Simulation summary

## Pd-Pt-Al compound Pd$_2$Pt$_2$Al (I4/mmm), +3% uniaxial strain along [100], other dimensions held
r²SCAN results
average nearest-neighbour interatomic distance: 2.664 Å
shortest Pd–X distance (X in the first shell): 2.576 Å
maximum distance from Pd to its first-shell neighbors: 2.917 Å

## lanthanum titanium oxide La$_4$Ti$_3$O$_{12}$ (R$\bar{3}$), -3% biaxial strain in the (11-20) plane, other dimensions held
GGA-PBEsol results
directionally averaged hole effective mass (harmonic mean): 1.095 m₀
mean biaxial stress (tension positive): -13.30 GPa

## LaFeIrGa2 (I-4m2)
MACE-MPA-0 (machine-learned potential) results
remark: doubtful: it relaxed to a cell whose proportions differ from the given one's by over 8%
C44: 7.01 GPa
polycrystalline Poisson's ratio ν (Hill average): 0.410
longitudinal wave velocity of the polycrystalline aggregate: 3.389 km/s
polycrystalline transverse sound velocity: 1.322 km/s
θ$_D$^el: 167.7 K

## Cs3KF4 (R3m)
r²SCAN results
remark: doubtful
directionally averaged hole effective mass (harmonic mean): 1.878 m₀

## RhPdIn2 (Fm-3m)
HSE results
softest optical mode frequency at q = 0 (negative if unstable): 103.0 cm-1

## orthorhombic LaTiO$_3$ (Pnma), +0.8% uniaxial strain along [001]
GGA-PBEsol results
average DOS within approximately ±0.4 eV of the Fermi level: 0.462 states/eV per atom
strain energy per atom: 0.365 meV/atom
σ$_{uniaxial}$ (tensile > 0): 1.304 GPa

## Co-Ni compound CoNi$_3$ (I4/mmm), on the lattice of PtNi3
PET-OMat-S (machine-learned potential) results
B$_0$: 118 GPa

## MgLa2CrO6 (R-3), +1.6% biaxial strain in the (0001) plane
MACE-MPA-0 (machine-learned potential) results
average volume per atom: 12.4 Å3/atom

## CI$_3$F (Pnma), at 4.5 GPa
r2SCAN+rVV10 results
remark: doubtful
directionally averaged hole effective mass (harmonic mean): 0.779 m₀

## Co-Ni-Au-In compound CoNi$_3$Au$_3$In$_3$ (P3m1)
vdW-DF-C09 results
average DOS within approximately ±0.2 eV of the Fermi level: 0.738 states/eV per atom
spin polarisation in the vicinity of the Fermi level: -17.30 %
highest spin moment of any atom: 0.599 Bohr magnetons

## Pb$_4$SnS$_2$Se$_3$ (R$\bar{3}$m)
PET-OMat-S (machine-learned potential) results
average volume per atom: 28.4 Å3/atom

## Cu3Au-type CrPt$_3$
rev-vdW-DF2 results
magnetic moment: 0.66 Bohr magnetons per atom
lab value: saturation moment per atom 0.545 μB (Cu3Au type, 0 K, ordered state)